- Ir₄Tb₃Ge₁₃ [Pm-3n, no. 223], 193Ir nuclear gamma resonance (NGR) spectrum: r²SCAN isomer shift at Ir nuclei with respect to a metallic Ir absorber -0.08 mm/s
- Ir₃MgSi₇ [R-3c, no. 167], 193Ir nuclear gamma resonance (NGR) spectrum: r²SCAN isomer shift at Ir nuclei with respect to a metallic Ir absorber 0.58 mm/s
- Ba2IrCuGa6 [R-3m], 193Ir Mössbauer spectrum: r²SCAN isomer shift at Ir nuclei with respect to a metallic Ir absorber -0.04 mm/s
- CuIrZr [Cmcm, no. 63], 193Ir nuclear gamma resonance (NGR) spectrum: r²SCAN isomer shift at Ir nuclei with respect to a metallic Ir absorber 1.84 mm/s
- Ir₆RhLa₁₂ [R-3, no. 148], 193Ir nuclear gamma resonance (NGR) spectrum: r²SCAN isomer shift at Ir nuclei with respect to a metallic Ir absorber 3.16 mm/s
- SnIr₂La₂ [C2/c, no. 15], 193Ir nuclear gamma resonance (NGR) spectrum: r²SCAN isomer shift at Ir nuclei with respect to a metallic Ir absorber 1.33 mm/s
- Sn₂Ir [Cmce, no. 64], 193Ir nuclear gamma resonance (NGR) spectrum: r²SCAN isomer shift at Ir nuclei with respect to a metallic Ir absorber -0.52 mm/s
- IrCoZnO₆ [P-31c, no. 163], 193Ir nuclear gamma resonance (NGR) spectrum: r²SCAN isomer shift at Ir nuclei with respect to a metallic Ir absorber 1.02 mm/s
- Al₂Ir₂Co₂MnZr [P-4m2, no. 115], 193Ir nuclear gamma resonance (NGR) spectrum: r²SCAN isomer shift at Ir nuclei with respect to a metallic Ir absorber 0.88 mm/s
- IrCaO₄ [P2₁, no. 4], 193Ir nuclear gamma resonance (NGR) spectrum: r²SCAN isomer shift at Ir nuclei with respect to a metallic Ir absorber 0.58 mm/s
- Ir₂Am₂SrBa₃O₁₂ [P-4, no. 81], 193Ir nuclear gamma resonance (NGR) spectrum: r²SCAN isomer shift at Ir nuclei with respect to a metallic Ir absorber -0.76 mm/s
- TiIrPdAl [I-4m2], 193Ir Mössbauer spectrum: r²SCAN isomer shift at Ir nuclei with respect to a metallic Ir absorber 0.55 mm/s
- V12IrSi3 [Pmmm], 193Ir Mössbauer spectrum: r²SCAN isomer shift at Ir nuclei with respect to a metallic Ir absorber 2.65 mm/s
- IrCo₂Cr [Cmcm, no. 63], 193Ir nuclear gamma resonance (NGR) spectrum: r²SCAN isomer shift at Ir nuclei with respect to a metallic Ir absorber 1.36 mm/s
- In₄IrNiSr₂ [Amm2, no. 38], 193Ir nuclear gamma resonance (NGR) spectrum: r²SCAN isomer shift at Ir nuclei with respect to a metallic Ir absorber 0.08 mm/s
- In₄IrS₂ [C2/m, no. 12], 193Ir nuclear gamma resonance (NGR) spectrum: r2SCAN+rVV10 isomer shift at Ir nuclei with respect to a metallic Ir absorber -0.26 mm/s
- Ti4IrIn [C2/m], 193Ir Mössbauer spectrum: r²SCAN isomer shift at Ir nuclei with respect to a metallic Ir absorber 1.62 mm/s
- ZnCuIrMg [F-43m, no. 216], 193Ir nuclear gamma resonance (NGR) spectrum: r²SCAN isomer shift at Ir nuclei with respect to a metallic Ir absorber 0.20 mm/s, quadrupolar splitting for Ir 0.00 mm/s
- GaIrRhSc [Pmmm, no. 47], 193Ir nuclear gamma resonance (NGR) spectrum: r²SCAN isomer shift at Ir nuclei with respect to a metallic Ir absorber -0.10 mm/s
- Ir₂Rh₃Ni₃ [C2/m, no. 12], 193Ir nuclear gamma resonance (NGR) spectrum: r²SCAN isomer shift at Ir nuclei with respect to a metallic Ir absorber 0.80 mm/s
- Ga₄AgIr [Cmmm, no. 65], 193Ir nuclear gamma resonance (NGR) spectrum: r²SCAN isomer shift at Ir nuclei with respect to a metallic Ir absorber -0.43 mm/s
- Mg2IrPt9 [P4/mmm], 193Ir Mössbauer spectrum: r²SCAN isomer shift at Ir nuclei with respect to a metallic Ir absorber -0.81 mm/s
- IrRb₃H₆ [Fm-3m, no. 225], 193Ir nuclear gamma resonance (NGR) spectrum: r²SCAN isomer shift at Ir nuclei with respect to a metallic Ir absorber -0.02 mm/s, quadrupolar splitting for Ir 0.00 mm/s
- La4Ir2S [C2/m], 193Ir Mössbauer spectrum: r²SCAN isomer shift at Ir nuclei with respect to a metallic Ir absorber 3.57 mm/s
- IrTa₈ [I4/mmm, no. 139], 193Ir nuclear gamma resonance (NGR) spectrum: r²SCAN isomer shift at Ir nuclei with respect to a metallic Ir absorber 1.19 mm/s
- IrFe₄ [I4/m, no. 87], 193Ir nuclear gamma resonance (NGR) spectrum: r²SCAN isomer shift at Ir nuclei with respect to a metallic Ir absorber 0.61 mm/s
- IrMnYSi₂ [I-4m2, no. 119], 193Ir nuclear gamma resonance (NGR) spectrum: r²SCAN isomer shift at Ir nuclei with respect to a metallic Ir absorber 0.17 mm/s
- AlIrFeV [F-43m, no. 216], 193Ir nuclear gamma resonance (NGR) spectrum: r²SCAN isomer shift at Ir nuclei with respect to a metallic Ir absorber 1.26 mm/s
- IrCo₂Nb [Cmcm, no. 63], 193Ir nuclear gamma resonance (NGR) spectrum: r²SCAN isomer shift at Ir nuclei with respect to a metallic Ir absorber 1.47 mm/s
- Ca2Ni3IrSn4 [P-4m2], 193Ir Mössbauer spectrum: r²SCAN isomer shift at Ir nuclei with respect to a metallic Ir absorber -0.24 mm/s
- Y4IrPd3 [P4/mmm], 193Ir Mössbauer spectrum: r²SCAN isomer shift at Ir nuclei with respect to a metallic Ir absorber 1.67 mm/s
- IrYGe [Pnma, no. 62], 193Ir nuclear gamma resonance (NGR) spectrum: r²SCAN isomer shift at Ir nuclei with respect to a metallic Ir absorber -0.03 mm/s